Simulation summary

At the PBE level, the (11-20) facet of As2CoNi (space group P-3m1) (film thickness 5.4 Å) shows an electron work function of 4.87 eV.
According to LDA, the (100) facet of epsilon-Cu3Sn (space group Pmmn) (film thickness 6.4 Å) has an electronic DOS in a window of about ±0.2 eV centered on the Fermi energy of 0.352 states/eV per atom.
At the PBEsol level, Bi(Si) in B20 NiSi (space group P2_13) (25% Bi doping) shows an electronic DOS in a window of about ±0.4 eV centered on the Fermi energy of 0.458 states/eV per atom.
At the LDA level, neutral v(Si) (site 3 of 4) in C4GeSi4Sn (space group P3m1) (30-atom simulation cell, with respect to the elemental phases) (remark: doubtful: it includes the strain energy of another functional's geometry) shows a formation energy of 6.07 eV.
At the PBE level, a 2D sheet of Ga2In6S3Se5 shows an electron effective mass of 0.20 mₑ.
At the PET-OMat-S (machine-learned potential) level, neutral v(C) in C2HfZr (space group R-3m) (28-atom simulation cell, with respect to the elemental phases) shows a formation energy of 1.16 eV.
According to PBE+D3(BJ), a 2D sheet of Cl3Ga4N3 (space group Cm) (1 ML) has an average nearest-neighbour interatomic distance of 1.970 Å, an out-of-plane distance between the outermost atoms of 5.652 Å, an a-axis lattice constant of 3.286 Å and a b lattice parameter of 16.29 Å.
At the PBEsol level, Ge3Sn (space group Pmn21) shows a formation enthalpy of 0.04 eV per atom.
According to PBE, a (111) slab of Ir3Nb (approx. thickness 9 Å, Rh instead of the outermost Ir) has an electron work function of 4.90 eV.
According to PBE+D3(BJ), a 2D sheet of InTe (space group R3m) (2 layers thick) has an energy of cleavage of 0.31 J m-2.
According to PW91, the (010) facet of O4RuW (space group Cmmm) (film thickness 3.4 Å) has an electronic DOS in a window of about ±0.2 eV centered on the Fermi energy of 1.225 states/eV per atom.
According to r²SCAN+rVV10, a sheet of BiSbSeTe2 (space group R3m) (1 layer) (remark: doubtful) has an EA of 4.37 eV.